Computed values

[DFT-r2SCAN] NiRh3Al5O in P-4m2, (001) surface: work function Φ = 8.72 eV
[r2SCAN+U] beta-PbO2 in P42/mnm: E_form = -1.06 eV per atom [lab value: formation enthalpy = -276.65 kJ/mol (298 K)]